Calculated properties

[HSE06] 2H-WS2, bismuth atom occupying a tungsten lattice site (Bi_W) (remark: a charge may not be stable; this method missed its lab check): q_min (lowest stable charge state) = -2 e
[RPBE//rev-vdW-DF2] overlayer of CH3O on Si-terminated NbSi2(10-12), periodic surface cell of 1.53 square nanometres (remark: not checked against measurements; the surface itself rearranges; may be far too high, as forms that rebuild the surface were set aside): coverage-dependent average formation energy per adsorbate, θ = 12.4 nm⁻², relative to CH4, H2O and H2 in the gas phase = 1.61 eV, coverage-dependent average formation energy per adsorbate, θ = 13.0 nm⁻², relative to CH4, H2O and H2 in the gas phase = 1.71 eV
[HSE06 on r²SCAN+rVV10 geometries] a free-standing (110) film of 8 cation layers cut from tetragonal (P42/nmc) ZrO2, indexed on a 3.6 × 3.6 × 5.2 Å cell, bare (remark: not checked against measurements; it may have no barrier to the lower form; only metastable; the k-mesh can miss a band edge): average bulk-based EA of the two surfaces = 3.18 eV
[r²SCAN + T-matrix and Boltzmann transport] monoclinic Ga2O3, tin atom occupying a gallium lattice site (Sn_Ga), direction-averaged, octahedral Ga position, defect charge +1, N_defect = 1 x 10^20 cm^-3, carrier scattering of phonons omitted (remark: this method missed its lab check on dopants that give free carriers; the defect's scattering is probably a little low; probably a little high, from the phonon mesh): relative decrease in lattice thermal conductivity κ_L at 300 K = 6.1 %, increase in inverse thermal conductivity at 300 K = 3.5 m K/kW
[DLPNO-CCSD(T)/CBS//B3LYP-D4 plus ωB97M-V/SMD solvation] HF-induced Si–Si bond scission in the silicon model cluster Si(SiH3)2(OH)–SiH3 in the aqueous phase, no further explicit waters, etchant at 1 mol/L, direct path with no adduct (remark: this method missed its lab check): free energy of activation ΔG_act (25 °C, max. rise from reactants or any prior minimum) = 177.0 kJ/mol, log₁₀(k_TST/s⁻¹) per bond (25 °C, [etchant] = 1 M) = -18.2
[PBEsol] individual Rh adatom on top of the second pseudomorphic Rh layer on Ir(111) (remark: the same calculation in r2SCAN+rVV10 missed its lab check on metal adatoms; functionals disagree on its spin; the added element's arrangement is assumed): E_b of the adatom relative to the free atom (negative = bound) = -5.132 eV
[scalar-relativistic r²SCAN] an isolated pair of neutral Hg atoms, lowest electronic state found, spin-unrestricted: twice the total spin projection (2S_z) at 3 Å = 0.00
[rev-vdW-DF2//r²SCAN+rVV10] Pt(111) (clean surface), reaction MoCl5 → MoCl5* (between the inhibitors) at a full inhibitor layer of trimethoxy(propyl)silane (bound by Si(nPr)(OMe)3 → SiC6H15O3* + ½ H2; 1.8 per nm²), 1.67 nm² periodic slab model (remark: not checked against measurements; its electronic state is in doubt; the inhibitors move aside, over an unknown barrier): ΔE_rxn (separated reactants → adsorbed products) = -1.29 eV